We ran r2SCAN+U on Ba<sub>3</sub>VO<sub>3</sub>(BO<sub>3</sub>) (P-1) and found that its magnetic moment per atom is 0.00 μ_B/atom.

We ran r²SCAN on BaAg<sub>4</sub>Ga<sub>4</sub> (I422) and found that its magnetic moment per atom is 0.00 μ_B/atom.

When BaAg<sub>2</sub>PbS<sub>4</sub> (I222) is calculated with HSE, the magnetic moment per atom is 0.00 μ_B/atom.

When Nb<sub>2</sub>ReRu (Fm-3m) is calculated with GGA-PBE, the magnetic moment per atom is 0.00 μ_B/atom.

When Ba3Ag2AuBi3 (P63/mmc) is calculated with r²SCAN, the magnetic moment per atom is 0.00 μ_B/atom.

When TlBiSeBr<sub>2</sub> (P2<sub>1</sub>/m) is calculated with rev-vdW-DF2, the magnetic moment per atom is 0.00 μ_B/atom.

We ran r²SCAN on Ba<sub>2</sub>RuO<sub>3</sub>(BO<sub>3</sub>) (R3m) and found that its magnetic moment per atom is 0.00 μ_B/atom.

We ran r2SCAN+rVV10 on Be<sub>2</sub>(BH<sub>4</sub>)F<sub>3</sub> (P-1) and found that its magnetic moment per atom is 0.00 μ_B/atom.

We ran r2SCAN+rVV10 on RuC3O3Cl2 (C2/m) and found that its magnetic moment per atom is 0.00 μ_B/atom.

We ran GGA-PBE on LiUCu<sub>2</sub>P<sub>2</sub> (P-3m1) and found that its magnetic moment per atom is 0.46 μ_B/atom.

When Rh<sub>2</sub>VGe (I4/mmm) is calculated with r²SCAN, the magnetic moment per atom is 0.00 μ_B/atom.

We ran r2SCAN+rVV10 on RbCr<sub>2</sub>SbSe<sub>2</sub> (P-6m2) and found that its magnetic moment per atom is 0.00 μ_B/atom.